Within DFT (r2SCAN), orthorhombic AlHfZn (Imma) is found to have a mass density of 9.09 g cm⁻³, an energy relative to competing phases of -7 meV per atom, an atomization energy per atom of 4.27 eV atom⁻¹ and a DOS at the Fermi level of 0.51 per eV per atom.
Within DFT (r2SCAN), neutral Vac_In in orthorhombic In3N2Zr7 (Cmmm) (under indium-rich conditions) is found to have a ΔE_f of 3.15 eV.
Within DFT (r2SCAN), trigonal Cu5Ni (P-3m1) is found to have a formation energy from the elements of 0.01 eV atom⁻¹.
Within DFT (r2SCAN), L10 FePt (P4/mmm) is found to have a mass density of 14.98 g cm⁻³, an energy relative to competing phases of -49 meV per atom, an atomization energy per atom of 5.51 eV atom⁻¹ and a DOS at the Fermi level of 0.62 per eV per atom. As measured, FePt (tetraferroplatinum, tetragonal, P4/mmm) has a density of 15.16 g/cm³.
F_i in orthorhombic O2Pb (Pnma) was studied in DFT (r2SCAN), where its change in total magnetic moment of the cell on adding one F atom equals 0.00 Bohr magnetons.
PtS2 (P-3m1) was studied in hybrid DFT (HSE06), where its calculated minimum direct energy gap equals 2.52 eV, its calculated band gap with SOC equals 2.39 eV, its mass density equals 6.11 g cm⁻³ and its energy relative to competing phases equals -33 meV per atom. Measurements on PtS2 (hexagonal, P-3m1) find a density of 7.85 g/cm³ (298 K). Measurements on PtS2 (phase not stated) find a band gap of 1.03 eV (indirect).
a monoclinic Ge4Sc2Ta3(1 0 0) slab (P2_1/c) was studied in DFT (r2SCAN), where its surface energy γ equals 1.61 J/m².
Within r²SCAN+U, Fe10O11 (P-1) is found to have a calculated E_gap of 1.21 eV.
tetragonal BeS5Zn4 (I-4m2) was studied in DFT (r2SCAN), where its formation energy from the elements equals -1.01 eV atom⁻¹.
Neutral Va_C in AsCV2 MAX phase (under carbon-rich conditions) was studied in DFT (r2SCAN), where its ΔE_f equals 1.94 eV.
B on C's site in CO2 (P42/mnm) was studied in r²SCAN+rVV10, against HSE06's band edges (remark: relaxed again to a volume 9% smaller than its try's), where its defect acceptor level above the valence band edge equals 3.90 eV, its distance of the deepest charge transition level from the closer band edge equals 3.90 eV, its defect-related photoluminescence (PL) peak energy equals 4.24 eV and its classical energy barrier to non-radiative capture at the defect equals 15.57 eV.
Within DFT (r2SCAN), hexagonal CSc2Tl (P6_3/mmc) is found to have a mean atomic volume of 18.6 A^3/atom.
Within DFT (r2SCAN), a monoclinic N5Zr4(2 0 1) slab (C2/m) is found to have a H adsorption energy (r2SCAN) of -0.45 eV.
Mn6Si2B (P-62m) was studied in DFT-PBEsol (remark: the magnetic order is undecided), where its net magnetic moment μ equals 0.00 μ_B/atom.
Within r²SCAN+rVV10, a tetragonal Ag2GeHgSe4(0 0 1) slab (I-42m) is found to have an IP of 5.28 eV.
Within r²SCAN+rVV10, monoclinic NbPdTe2 (P2_1/c) is found to have a mass density of 7.69 g cm⁻³, an energy relative to competing phases of 26 meV per atom, an atomization energy per atom of 4.54 eV atom⁻¹ and a DOS at the Fermi level of 0.35 per eV per atom.
Within hybrid DFT (HSE06), orthorhombic CdGe2Te3 (Immm) is found to have a calculated E_gap of 0.00 eV.
The (11-1) surface of ThTa2O7 (C2/m) was studied in DFT (r2SCAN), where its surface energy γ equals 1.01 J/m².
Within DFT (r2SCAN), tetragonal CaIn6Y (P4/mmm) is found to have a G of 26 GPa and a modulus of elasticity in tension of 68 GPa.
a tetragonal SiZr3(5 1 0) slab (P4_2/n) was studied in DFT-PBEsol, where its surface energy γ equals 2.03 J/m².
Within DFT (r2SCAN), monoclinic AsBePSn (Cc) is found to have a G of 51 GPa and a modulus of elasticity in tension of 124 GPa.
orthorhombic FGaO (Pnma) was studied in DFT (r2SCAN), where its net magnetic moment μ equals 0.00 μ_B/atom.
Within the study of adsorption in HSE06+D4 (starting from r²SCAN's structures), a tetragonal MgPd5Te(1 1 2) slab (P4/mmm) is found to have a C adsorption energy (HSE06+D4) of 2.627 eV.
Within RPBE, a spinel Cr2O4Zn(1 0 0) slab (slab: large) is found to have an adsorption energy of NH3 calculated with the RPBE functional of -1.01 eV.